hexagonal KGaAl2SnP4 [P6_3mc] | DFT-HSE06 | calculated least direct gap: 1.97 eV